When LiNbO3-type PbZnO3 (space group R3c) is calculated with r2SCAN, the r2SCAN full-QHA average linear CTE at 300 K is 10.3 ppm/K and the fraction of the positive contribution to thermal expansion canceled by modes with negative Grüneisen parameters at 300 K (r2SCAN) is 0.00 %.
We ran r2SCAN+rVV10 on PbGd4Se3 (space group I4/mmm) and found that its r2SCAN full-QHA average linear CTE at 300 K is 12.6 ppm/K and its fraction of the positive contribution to thermal expansion canceled by modes with negative Grüneisen parameters at 300 K (r2SCAN) is 0.00 %.
When Cs2HgSnS4 (space group P21/c) is calculated with r2SCAN+rVV10, the r2SCAN full-QHA average linear CTE at 300 K is 31.8 ppm/K and the fraction of the positive contribution to thermal expansion canceled by modes with negative Grüneisen parameters at 300 K (r2SCAN) is 1 %.
When Y3ReO7 (space group C2221) is calculated with r2SCAN, the r2SCAN full-QHA average linear CTE at 300 K is 3.4 ppm/K and the fraction of the positive contribution to thermal expansion canceled by modes with negative Grüneisen parameters at 300 K (r2SCAN) is 37 %.
When Ac4Al3CrO12 (space group Im-3m) is calculated with r2SCAN, the r2SCAN full-QHA average linear CTE at 300 K is 9.7 ppm/K and the fraction of the positive contribution to thermal expansion canceled by modes with negative Grüneisen parameters at 300 K (r2SCAN) is 0.00 %.
When TiNb7N12 (space group Pm) is calculated with r2SCAN, the r2SCAN full-QHA average linear CTE at 300 K is 6.9 ppm/K and the fraction of the positive contribution to thermal expansion canceled by modes with negative Grüneisen parameters at 300 K (r2SCAN) is 0.00 %.
When HfTa2Co2CuInSn2 (space group P3m1) is calculated with r2SCAN, the r2SCAN full-QHA average linear CTE at 300 K is 7.8 ppm/K and the fraction of the positive contribution to thermal expansion canceled by modes with negative Grüneisen parameters at 300 K (r2SCAN) is 0.00 %.
We ran r2SCAN on Cs2Ba3Mo3Re2O20 (space group I41/a) and found that its r2SCAN full-QHA average linear CTE at 300 K is 17.8 ppm/K and its fraction of the positive contribution to thermal expansion canceled by modes with negative Grüneisen parameters at 300 K (r2SCAN) is 1 %.
We ran r2SCAN on zinc pyroarsenate (space group C2/c) and found that its r2SCAN full-QHA average linear CTE at 300 K is 5.8 ppm/K and its fraction of the positive contribution to thermal expansion canceled by modes with negative Grüneisen parameters at 300 K (r2SCAN) is 8 %.
We ran r2SCAN on MgWN2 (space group P63/mmc) and found that its r2SCAN full-QHA average linear CTE at 300 K is 5.4 ppm/K, its fraction of the positive contribution to thermal expansion canceled by modes with negative Grüneisen parameters at 300 K (r2SCAN) is 0.00 %, its lowest linear thermal expansion coefficient in any direction at 300 K (r2SCAN) is 5.0 ppm/K and its maximum directional CTE α_max (r2SCAN, 300 K) is 6.0 ppm/K.
When copper(II) metavanadate (space group P21/c) is calculated with r2SCAN, the r2SCAN full-QHA average linear CTE at 300 K is 9.7 ppm/K and the fraction of the positive contribution to thermal expansion canceled by modes with negative Grüneisen parameters at 300 K (r2SCAN) is 7 %.
We ran r2SCAN on Ba24Zr3RuO31S (space group P4mm) and found that its r2SCAN full-QHA average linear CTE at 300 K is 13.0 ppm/K and its fraction of the positive contribution to thermal expansion canceled by modes with negative Grüneisen parameters at 300 K (r2SCAN) is 1 %.
We ran r2SCAN on sodium metagermanate (space group Cmc21) and found that its r2SCAN full-QHA average linear CTE at 300 K is 17.5 ppm/K and its fraction of the positive contribution to thermal expansion canceled by modes with negative Grüneisen parameters at 300 K (r2SCAN) is 4 %.
When Li3NbO4 (space group I-42m) is calculated with r2SCAN, the r2SCAN full-QHA average linear CTE at 300 K is 16.0 ppm/K and the fraction of the positive contribution to thermal expansion canceled by modes with negative Grüneisen parameters at 300 K (r2SCAN) is 2 %.
When PdHf8Ge4Te8 (space group R-3m) is calculated with r2SCAN, the r2SCAN full-QHA average linear CTE at 300 K is 12.4 ppm/K and the fraction of the positive contribution to thermal expansion canceled by modes with negative Grüneisen parameters at 300 K (r2SCAN) is 0.00 %.
When Mo2GaB2 (space group Pmmn) is calculated with r2SCAN, the r2SCAN full-QHA average linear CTE at 300 K is 7.6 ppm/K, the fraction of the positive contribution to thermal expansion canceled by modes with negative Grüneisen parameters at 300 K (r2SCAN) is 0.00 %, the lowest linear thermal expansion coefficient in any direction at 300 K (r2SCAN) is 3.1 ppm/K and the maximum directional CTE α_max (r2SCAN, 300 K) is 10.7 ppm/K.